First-principles data

Task: estimate the DFT (r2SCAN) result for tetragonal CaY6Co7C7 (P4_2/mmc).
Answer: magnetic moment per atom 0.0 μB per atom